[HSE06 with spin-orbit coupling where it matters, over all directions] Al2Ge2O7 [C2/c]: effective mass of electrons = 0.41 m_0
[HSE06 hybrid DFT] cubic potassium hexahydridosilicate [Fm-3m]: theoretical bandgap energy = 3.13 eV
[r2SCAN meta-GGA] intermetallic Zr2MoIn [Fm-3m]: density ρ = 8.03 g/cc, energy relative to competing phases = 103 meV/atom, energy of cohesion = 5.04 eV/atom, DOS at the Fermi level = 0.57 per eV per atom
[perturbation theory (r²SCAN)] lead selenohypodiphosphate [P21/c], temperature: 900, bands: hse06, carriers: electrons, doping: 19: ion-clamped dielectric constant passed to AMSET = 9.3